HgCu8 (I4/mmm) / r2SCAN+SOC / D(E) averaged from about 0.2 eV below to about 0.2 eV above EF 0.289 states/eV per atom